Relaxed structures from a DFT study of Al on Cd's site at the Te core of the Frank partial of interstitial type in CdTe (F-43m)

They can include metastable forms and reference structures, such as a clean host or a free molecule. Learned potentials proposed many of the starting structures, and made any amorphous part.

The defect in the dipole's cell (AlCd311Te312, charge -1), relaxed in r2SCAN:
624
Lattice="24.1519 -24.6526 0.0031 23.9229 24.6526 -0.1369 0 0 18.5481" pbc="T T T"
Cd 41.674 2.276 -0.116
Te 33.535 3.317 -0.056
Cd 35.855 5.037 -0.051
Te 19.846 7.133 -0.051
Te 28.032 7.087 -0.075
Cd 22.566 8.007 -0.064
Cd 30.708 8.104 -0.1
Cd 38.488 9.255 -0.129
Te 22.667 10.865 -0.088
Te 30.757 10.979 -0.116
Cd 25.36 11.798 -0.102
Cd 17.387 12.178 -0.069
Cd 33.293 12.318 -0.125
Te 14.689 -12.559 0.025
Te 30.627 -11.971 -0.037
Te 22.626 -11.827 -0.021
Cd 17.251 -11.28 0.002
Cd 33.392 -11.348 -0.038
Cd 25.297 -10.853 -0.031
Te 9.508 -9.495 0.005
Te 33.345 -8.491 -0.026
Te 17.358 -8.437 0.021
Cd 12.052 -8.146 0.018
Te 25.324 -8.012 -0.019
Cd 36.123 -7.943 -0.008
Cd 19.922 -7.165 -0.003
Cd 28.027 -7.111 -0.024
Te 12.186 -5.32 0.028
Te 36.074 -5.062 0.034
Te 19.944 -4.306 0.008
Te 28.083 -4.259 -0.012
Cd 30.822 -3.423 -0.01
Cd 22.616 -3.308 -0.005
Te 22.591 -0.45 -0.006
Te 30.837 -0.537 0.023
Cd 17.001 0.322 -0.023
Cd 33.565 0.353 -0.002
Cd 25.31 0.456 -0.004
Te 16.964 3.323 0.021
Te 25.287 3.311 -0.036
Cd 19.687 4.243 -0.028
Cd 28.01 4.228 -0.041
Te 11.837 8.497 -0.003
Cd 14.666 8.746 -0.033
Te 14.612 11.631 -0.032
Cd 11.821 5.71 0.198
Cd 37.744 1.98 1.081
Cd 40.499 -1.373 1.994
Te 8.121 1.572 1.96
Te 43.121 -2.342 2.103
Cd 13.685 -1.025 2.139
Cd 5.423 2.407 2.149
Cd 45.555 2.387 2.1
Cd 24.174 23.231 2.117
Te 24.271 -23.252 2.222
Te 40.235 -5.803 2.183
Cd 42.986 -5.148 2.162
Cd 8.106 -1.206 2.197
Te 40.361 1.411 2.19
Te 37.402 4.509 2.245
Te 5.08 5.212 2.248
Cd 39.967 5.751 2.153
Cd 7.753 6.063 2.217
Te 32.095 7.182 2.218
Cd 26.649 8.015 2.24
Cd 34.556 8.676 2.168
Te 26.721 10.868 2.215
Te 34.686 11.522 2.191
Cd 21.364 11.867 2.231
Cd 29.387 11.896 2.199
Te 21.41 14.707 2.201
Te 29.455 14.754 2.182
Cd 24.101 15.605 2.19
Cd 16.076 16.033 2.22
Cd 32.033 15.995 2.17
Te 24.119 18.44 2.156
Cd 26.772 19.42 2.159
Te 21.416 -19.451 2.277
Cd 24.041 -18.427 2.263
Te 16.016 -16.085 2.318
Te 31.931 -15.772 2.258
Te 23.973 -15.602 2.277
Cd 18.608 -14.905 2.305
Cd 26.636 -14.65 2.256
Te 34.678 -12.345 2.303
Te 18.648 -12.072 2.327
Cd 13.286 -11.752 2.332
Te 26.633 -11.817 2.282
Cd 21.259 -10.927 2.301
Cd 29.334 -10.942 2.275
Te 37.417 -9.038 2.304
Te 21.296 -8.08 2.316
Te 29.354 -8.103 2.291
Cd 15.94 -7.56 2.305
Cd 32.101 -7.351 2.283
Cd 23.966 -7.082 2.306
Te 8.203 -5.82 2.273
Te 15.994 -4.707 2.287
Te 32.129 -4.483 2.305
Te 24.002 -4.231 2.314
Cd 18.536 -3.392 2.326
Cd 26.71 -3.32 2.31
Te 2.898 -2.393 2.276
Te 18.454 -0.507 2.321
Te 26.72 -0.464 2.316
Cd 29.446 0.434 2.338
Cd 21.158 0.468 2.303
Te 21.133 3.333 2.29
Te 29.422 3.3 2.278
Te 12.838 4.158 2.276
Cd 23.869 4.22 2.282
Cd 32.122 4.279 2.257
Cd 15.613 4.586 2.279
Te 23.946 7.076 2.255
Te 15.828 7.519 2.287
Cd 18.575 8.221 2.267
Cd 10.542 9.476 2.323
Te 18.636 11.085 2.252
Cd 13.333 12.745 2.284
Te 13.411 -8.915 2.362
Cd 10.801 -4.589 2.37
Cd 34.913 -3.814 2.369
Te 34.881 -0.875 2.36
Te 10.885 -1.76 2.518
Cd 37.063 0.025 4.012
Te 39.058 -2.041 4.325
Cd 44.419 -1.417 4.419
Te 44.323 1.391 4.423
Te 4.038 1.451 4.442
Cd 11.794 5.566 4.427
Te 22.899 22.249 4.433
Cd 25.54 -22.236 4.518
Cd 38.913 -4.825 4.503
Te 6.854 -2.234 4.528
Cd 41.668 2.271 4.533
Cd 9.036 2.37 4.487
Te 41.407 5.068 4.474
Te 35.96 7.907 4.485
Cd 30.708 8.109 4.533
Cd 38.491 9.268 4.494
Te 22.676 10.866 4.548
Te 30.755 10.984 4.517
Cd 25.367 11.798 4.534
Cd 33.286 12.338 4.501
Te 25.426 14.644 4.507
Te 17.372 15.013 4.54
Cd 28.089 15.641 4.502
Cd 20.117 15.712 4.517
Te 20.136 18.533 4.479
Te 28.108 18.483 4.472
Cd 22.819 19.421 4.473
Te 25.317 -19.413 4.581
Cd 20.098 -18.533 4.601
Cd 27.957 -18.442 4.565
Te 20.02 -15.721 4.613
Te 27.928 -15.62 4.581
Cd 30.618 -14.769 4.552
Cd 22.649 -14.659 4.602
Te 14.694 -12.544 4.637
Te 30.625 -11.946 4.595
Te 22.637 -11.827 4.616
Cd 33.378 -11.28 4.603
Cd 17.238 -11.219 4.633
Cd 25.309 -10.858 4.607
Te 9.486 -9.473 4.634
Te 17.313 -8.37 4.648
Te 33.348 -8.44 4.611
Te 25.336 -8.016 4.619
Cd 36.134 -7.928 4.628
Cd 19.908 -7.169 4.632
Cd 28.04 -7.116 4.618
Cd 6.795 -5.063 4.598
Te 19.93 -4.308 4.642
Te 28.089 -4.263 4.626
Cd 30.828 -3.429 4.627
Cd 22.605 -3.307 4.628
Cd 4.176 -1.362 4.59
Te 22.574 -0.45 4.627
Cd 33.564 0.358 4.636
Cd 25.297 0.453 4.627
Te 25.293 3.309 4.599
Te 33.537 3.322 4.579
Te 16.955 3.375 4.603
Cd 28.014 4.229 4.594
Cd 19.704 4.254 4.608
Cd 35.855 5.051 4.585
Te 8.989 5.179 4.58
Te 19.853 7.143 4.591
Te 28.033 7.088 4.557
Cd 22.576 8.01 4.576
Te 11.829 8.399 4.62
Cd 14.645 8.766 4.582
Te 14.598 11.637 4.608
Cd 17.378 12.177 4.566
Cd 12.023 -8.124 4.691
Te 36.085 -5.048 4.671
Cd 14.681 -3.942 4.677
Te 14.576 -1.086 4.734
Te 30.839 -0.54 4.66
Cd 17.085 0.417 4.674
Te 12.121 -5.294 4.757
Te 11.771 1.788 4.954
Cd 11.557 -1.058 5.153
Cd 37.741 1.986 5.684
Cd 40.51 -1.372 6.636
Te 43.136 -2.332 6.742
Te 7.718 1.41 6.749
Cd 45.574 2.383 6.733
Cd 24.176 23.244 6.743
Te 24.295 -23.237 6.85
Te 40.242 -5.789 6.82
Cd 42.994 -5.137 6.8
Te 40.345 1.409 6.833
Cd 5.118 2.447 6.842
Cd 39.964 5.758 6.786
Cd 34.552 8.683 6.802
Te 34.676 11.528 6.819
Cd 29.387 11.887 6.839
Te 21.412 14.708 6.835
Te 29.442 14.74 6.824
Cd 24.103 15.606 6.823
Cd 32.022 15.967 6.825
Te 24.12 18.441 6.791
Cd 26.775 19.421 6.786
Te 21.411 -19.456 6.918
Te 29.21 -19.396 6.901
Cd 24.031 -18.426 6.899
Te 16.011 -16.078 6.947
Te 31.896 -15.696 6.899
Te 23.981 -15.601 6.919
Cd 18.607 -14.907 6.925
Cd 26.645 -14.645 6.913
Te 34.681 -12.308 6.914
Te 18.65 -12.074 6.933
Te 26.638 -11.813 6.928
Cd 29.344 -10.952 6.929
Cd 21.261 -10.927 6.935
Te 37.425 -9.019 6.941
Te 21.297 -8.081 6.943
Te 29.362 -8.11 6.937
Cd 32.107 -7.349 6.944
Cd 23.967 -7.083 6.935
Te 8.158 -5.858 6.942
Te 32.135 -4.481 6.949
Te 24.002 -4.232 6.941
Cd 26.709 -3.318 6.942
Te 2.893 -2.393 6.888
Te 26.716 -0.463 6.946
Te 21.144 3.335 6.922
Te 29.422 3.301 6.916
Cd 23.877 4.221 6.917
Cd 32.122 4.28 6.892
Te 37.403 4.504 6.876
Cd 7.719 6.159 6.879
Te 23.955 7.076 6.892
Te 32.093 7.183 6.852
Te 15.811 7.537 6.925
Cd 26.657 8.013 6.877
Cd 18.584 8.23 6.91
Cd 10.506 9.513 6.87
Te 26.721 10.864 6.853
Te 18.637 11.091 6.886
Cd 21.369 11.868 6.865
Cd 13.339 12.766 6.933
Cd 16.085 16.047 6.856
Cd 13.291 -11.78 6.954
Te 13.441 -8.947 6.978
Cd 15.941 -7.524 6.989
Cd 34.918 -3.805 7.007
Cd 18.534 -3.379 6.958
Cd 8.062 -1.407 6.962
Te 34.895 -0.864 6.994
Te 18.465 -0.496 7.006
Cd 29.443 0.434 6.971
Cd 21.161 0.466 6.953
Cd 15.903 4.577 6.99
Te 15.991 -4.676 7.055
Cd 10.694 -4.525 7.102
Te 12.984 4.81 7.058
Te 10.725 -1.769 7.646
Te 12.058 2.232 7.665
Cd 37.065 0.034 8.668
Cd 9.252 2.54 8.775
Te 39.052 -2.045 8.957
Cd 38.91 -4.83 9.144
Cd 44.438 -1.416 9.063
Te 14.36 -0.782 9.094
Te 44.336 1.394 9.059
Te 41.406 5.071 9.108
Te 35.959 7.898 9.113
Cd 38.488 9.259 9.131
Cd 33.287 12.329 9.143
Te 25.409 14.635 9.147
Cd 28.07 15.624 9.14
Te 28.062 18.46 9.119
Te 20.15 18.551 9.116
Cd 22.834 19.435 9.11
Te 22.925 22.262 9.076
Cd 25.451 -22.223 9.212
Te 25.299 -19.401 9.228
Cd 20.095 -18.527 9.24
Cd 27.94 -18.432 9.228
Te 20.012 -15.716 9.245
Te 27.937 -15.614 9.241
Cd 22.644 -14.663 9.238
Cd 25.305 -10.857 9.248
Cd 4.074 -1.385 9.248
Te 3.922 1.427 9.167
Cd 41.68 2.274 9.159
Te 25.29 3.311 9.241
Te 33.535 3.319 9.214
Cd 28.012 4.228 9.233
Cd 35.856 5.04 9.215
Te 9.066 5.286 9.185
Te 28.033 7.087 9.198
Te 19.864 7.152 9.227
Cd 22.583 8.014 9.208
Cd 30.709 8.104 9.171
Te 22.672 10.869 9.187
Te 30.756 10.978 9.158
Te 14.651 11.697 9.245
Cd 25.363 11.791 9.17
Cd 17.429 12.22 9.209
Te 17.394 15.05 9.178
Cd 20.142 15.732 9.155
Cd 30.638 -14.782 9.265
Te 14.686 -12.554 9.274
Te 30.631 -11.958 9.256
Te 22.634 -11.83 9.251
Cd 17.248 -11.275 9.255
Cd 33.395 -11.333 9.266
Te 9.49 -9.486 9.283
Te 33.35 -8.477 9.258
Te 17.358 -8.432 9.26
Cd 12.05 -8.179 9.303
Te 25.332 -8.015 9.254
Cd 36.129 -7.932 9.268
Cd 19.922 -7.161 9.264
Cd 28.035 -7.114 9.252
Te 12.218 -5.361 9.331
Cd 6.752 -5.11 9.269
Te 36.081 -5.053 9.309
Te 19.945 -4.304 9.271
Te 28.088 -4.261 9.259
Cd 14.566 -3.593 9.329
Cd 30.827 -3.425 9.264
Cd 22.615 -3.309 9.262
Te 6.719 -2.297 9.304
Te 22.589 -0.452 9.265
Te 30.839 -0.538 9.293
Cd 16.929 0.331 9.344
Cd 33.566 0.356 9.268
Cd 25.307 0.456 9.265
Te 17.022 3.358 9.303
Cd 19.742 4.261 9.252
Te 11.845 8.758 9.259
Cd 14.701 8.816 9.263
Cd 11.794 6.024 9.437
Cd 37.748 1.981 10.353
Te 7.994 1.509 11.15
Cd 40.501 -1.371 11.265
Te 12.936 4.374 11.3
Cd 42.988 -5.145 11.438
Te 43.124 -2.338 11.368
Cd 5.339 2.396 11.397
Cd 45.537 2.388 11.397
Cd 39.965 5.753 11.423
Cd 34.555 8.666 11.435
Te 24.112 18.444 11.438
Cd 26.765 19.42 11.442
Cd 24.166 23.232 11.42
Te 24.251 -23.251 11.539
Cd 15.943 -7.571 11.549
Te 40.236 -5.8 11.46
Te 16.018 -4.728 11.512
Cd 8.207 -1.272 11.474
Cd 13.1 -0.328 11.538
Te 40.364 1.413 11.466
Cd 32.123 4.275 11.529
Te 37.399 4.51 11.514
Cd 15.711 4.672 11.543
Te 5.072 5.208 11.517
Te 23.948 7.075 11.531
Te 32.093 7.177 11.49
Cd 26.65 8.008 11.516
Te 26.715 10.859 11.492
Te 18.656 11.118 11.531
Te 34.683 11.509 11.453
Cd 21.385 11.884 11.511
Cd 29.381 11.875 11.477
Te 21.414 14.721 11.48
Te 29.432 14.728 11.461
Cd 24.105 15.611 11.468
Cd 32.01 15.946 11.471
Cd 16.075 16.035 11.499
Te 21.406 -19.45 11.562
Cd 24.029 -18.425 11.556
Te 16.011 -16.084 11.583
Te 31.935 -15.798 11.566
Te 23.968 -15.6 11.563
Cd 18.608 -14.915 11.567
Cd 26.632 -14.648 11.563
Te 34.674 -12.351 11.606
Te 18.649 -12.083 11.576
Cd 13.292 -11.787 11.599
Te 26.632 -11.815 11.57
Cd 21.258 -10.931 11.569
Cd 29.334 -10.942 11.571
Te 13.43 -8.957 11.63
Te 37.416 -9.036 11.58
Te 21.299 -8.084 11.579
Te 29.354 -8.103 11.574
Cd 32.103 -7.355 11.572
Cd 23.968 -7.083 11.574
Te 8.153 -5.887 11.595
Cd 10.76 -4.703 11.631
Te 32.129 -4.486 11.584
Te 24.009 -4.234 11.577
Cd 34.912 -3.815 11.644
Cd 18.536 -3.384 11.593
Cd 26.714 -3.319 11.579
Te 2.885 -2.397 11.6
Te 34.879 -0.875 11.632
Te 18.471 -0.506 11.615
Te 26.726 -0.463 11.582
Cd 29.45 0.434 11.609
Cd 21.161 0.466 11.579
Te 21.142 3.333 11.58
Te 29.422 3.299 11.553
Cd 23.874 4.219 11.563
Cd 7.755 6.031 11.574
Te 15.87 7.592 11.569
Cd 18.616 8.262 11.551
Cd 13.328 12.747 11.567
Cd 10.543 9.465 11.697
Te 10.787 -1.978 12.112
Cd 37.061 0.025 13.283
Te 12.043 1.664 13.342
Cd 9.332 2.13 13.528
Te 39.053 -2.044 13.593
Cd 44.39 -1.416 13.7
Te 4.053 1.44 13.742
Te 44.311 1.391 13.719
Cd 11.789 5.292 13.685
Te 22.865 22.24 13.715
Cd 25.555 -22.237 13.819
Cd 38.906 -4.828 13.778
Cd 41.657 2.274 13.817
Te 8.985 4.957 13.848
Te 41.397 5.072 13.752
Te 28.032 7.084 13.835
Te 35.956 7.899 13.756
Cd 30.708 8.096 13.81
Cd 38.49 9.251 13.767
Te 22.676 10.863 13.828
Te 30.752 10.969 13.796
Cd 25.367 11.799 13.811
Cd 17.349 12.153 13.847
Cd 33.292 12.295 13.777
Te 25.426 14.646 13.785
Te 17.355 14.993 13.818
Cd 20.099 15.699 13.796
Cd 28.088 15.654 13.775
Te 20.121 18.521 13.758
Te 28.116 18.499 13.757
Cd 22.804 19.411 13.755
Te 25.328 -19.415 13.862
Cd 20.088 -18.528 13.884
Cd 27.982 -18.475 13.862
Te 20.007 -15.717 13.89
Te 27.935 -15.647 13.871
Cd 30.624 -14.791 13.857
Cd 22.637 -14.657 13.882
Te 14.692 -12.563 13.915
Te 30.625 -11.965 13.883
Te 22.626 -11.825 13.892
Cd 17.244 -11.256 13.888
Cd 33.382 -11.305 13.915
Cd 25.297 -10.854 13.886
Te 9.5 -9.523 13.912
Te 33.344 -8.461 13.898
Te 17.334 -8.413 13.878
Te 25.328 -8.013 13.895
Cd 36.128 -7.937 13.905
Cd 19.913 -7.176 13.896
Cd 28.032 -7.112 13.894
Te 36.079 -5.055 13.947
Cd 6.809 -5.044 13.92
Te 19.952 -4.318 13.895
Te 28.085 -4.26 13.901
Cd 14.71 -3.991 13.898
Cd 30.825 -3.428 13.902
Cd 22.619 -3.308 13.893
Cd 4.155 -1.369 13.912
Te 14.602 -1.196 13.92
Te 22.599 -0.452 13.89
Te 30.838 -0.54 13.934
Cd 16.992 0.367 13.941
Cd 33.564 0.354 13.91
Cd 25.315 0.454 13.898
Te 25.294 3.309 13.881
Te 33.534 3.317 13.853
Te 16.924 3.358 13.87
Cd 19.666 4.241 13.883
Cd 28.014 4.226 13.871
Cd 35.853 5.044 13.856
Te 19.855 7.134 13.867
Cd 22.574 8.005 13.852
Te 11.812 8.209 13.902
Cd 14.597 8.719 13.884
Te 14.57 11.597 13.885
Cd 12.05 -8.202 13.974
Te 12.177 -5.391 14.005
Te 6.882 -2.179 13.979
Cd 11.795 -0.69 14.723
Cd 37.731 1.985 14.958
Cd 40.49 -1.376 15.913
Te 43.112 -2.344 16.02
Te 7.958 1.347 15.985
Cd 45.585 2.389 16.018
Cd 24.126 23.244 16.023
Te 24.306 -23.239 16.145
Te 40.225 -5.808 16.095
Cd 42.976 -5.151 16.077
Te 40.331 1.406 16.113
Cd 5.301 2.362 16.084
Cd 39.956 5.758 16.065
Cd 7.801 6.076 16.137
Te 32.091 7.175 16.13
Cd 34.554 8.661 16.081
Te 26.715 10.861 16.13
Te 34.678 11.504 16.102
Cd 21.349 11.853 16.14
Cd 29.381 11.877 16.114
Te 21.4 14.695 16.111
Te 29.429 14.731 16.098
Cd 24.091 15.593 16.1
Cd 32.023 15.901 16.093
Cd 16.065 16.026 16.133
Te 24.111 18.428 16.07
Cd 26.764 19.404 16.067
Te 21.414 -19.451 16.196
Cd 24.037 -18.429 16.176
Te 16.003 -16.078 16.229
Te 31.929 -15.774 16.166
Te 23.973 -15.603 16.194
Cd 18.598 -14.904 16.205
Cd 26.64 -14.653 16.186
Te 34.679 -12.411 16.198
Te 18.638 -12.071 16.214
Cd 13.296 -11.82 16.244
Te 26.629 -11.819 16.202
Cd 29.331 -10.95 16.198
Cd 21.25 -10.927 16.211
Te 37.407 -9.05 16.216
Te 21.289 -8.08 16.219
Te 29.354 -8.109 16.21
Cd 15.981 -7.638 16.237
Cd 32.099 -7.349 16.217
Cd 23.959 -7.079 16.211
Te 8.183 -5.92 16.209
Te 16.093 -4.801 16.23
Te 32.13 -4.481 16.223
Te 23.999 -4.23 16.219
Cd 18.577 -3.383 16.217
Cd 26.706 -3.317 16.218
Te 2.839 -2.406 16.173
Al 8.025 -1.274 16.204
Te 18.518 -0.508 16.222
Te 26.719 -0.462 16.224
Cd 29.444 0.433 16.247
Cd 21.197 0.474 16.211
Te 21.127 3.338 16.198
Te 29.422 3.298 16.192
Cd 23.862 4.221 16.192
Cd 32.123 4.273 16.169
Cd 15.763 4.509 16.248
Te 37.396 4.503 16.152
Te 5.123 5.183 16.159
Te 23.95 7.075 16.171
Te 15.798 7.474 16.196
Cd 26.652 8.009 16.153
Cd 18.55 8.2 16.177
Cd 10.561 9.389 16.163
Te 18.62 11.065 16.161
Cd 13.321 12.735 16.206
Te 13.454 -8.991 16.278
Cd 10.709 -4.586 16.26
Cd 34.914 -3.809 16.282
Te 34.892 -0.867 16.269
Te 12.87 4.487 16.334
Te 10.474 -1.828 16.853
Te 12.294 1.962 17.347
Cd 37.06 0.032 17.945
Te 14.505 -0.99 18.126
Cd 9.641 2.368 18.14
Te 39.042 -2.05 18.238
Cd 44.411 -1.42 18.337
Te 44.327 1.389 18.328
Cd 38.902 -4.836 18.418
Te 6.777 -2.187 18.387
Te 4.032 1.449 18.43
Te 41.404 5.072 18.382
Te 35.958 7.895 18.398
Te 25.423 14.645 18.42
Cd 20.118 15.709 18.429
Cd 28.085 15.651 18.418
Te 20.134 18.529 18.39
Te 28.109 18.498 18.389
Cd 22.817 19.419 18.385
Te 22.892 22.247 18.352
Cd 25.536 -22.226 18.471
Te 25.328 -19.406 18.491
Cd 20.093 -18.521 18.514
Cd 27.983 -18.471 18.465
Te 20.004 -15.71 18.524
Te 27.945 -15.645 18.495
Cd 30.64 -14.797 18.489
Cd 22.637 -14.66 18.511
Cd 6.804 -5.063 18.49
Cd 14.675 -3.816 18.461
Cd 4.055 -1.359 18.479
Te 9.049 5.122 18.454
Te 17.373 15.013 18.451
